We ran hybrid DFT (HSE06) on the (0001) surface of CdSb2 in P-3m1 (slab thickness = 11.0 Å) (remark: doubtful: it includes the strain energy of another functional's geometry) and found that its surface energy is 0.89 J m⁻².
We ran HSEsol on the (001) surface of MnBiSe2Br in Pnma (slab thickness = 12.7 Å) (remark: not the ground state; doubtful: it includes the strain energy of another functional's geometry) and found that its surface energy is 0.34 J m⁻².
We ran PBEsol+SOC on the (110) surface of CrIrAl2 in Fm-3m (slab thickness = 4.2 Å) and found that its surface energy is 2.05 J m⁻².
We ran PET-OMAD-S (machine-learned potential) on the (001) surface of Pb7Se6Te in C2/m (slab thickness = 9.6 Å) and found that its surface energy is 0.33 J m⁻².
We ran r2SCAN+D3(BJ) on the (110) surface of ordered Mg0.5Hg0.5Te in I-42d (slab thickness = 9.1 Å) and found that its surface energy is 0.36 J m⁻².
We ran DFT-LDA on the (001) surface of CoGa2 in Cmcm (slab thickness = 12.1 Å) (remark: doubtful: it includes the strain energy of another functional's geometry) and found that its surface energy is 1.68 J m⁻².
When the (010) surface of SnGe4Te5 in Cm (6.3 Å film) is calculated with DFT (PBEsol), the surface energy is 0.45 J m⁻².
We ran DFT (PBEsol) on the (100) surface of Ge11C in C2 (slab thickness = 4.1 Å) and found that its surface energy is 0.57 J m⁻².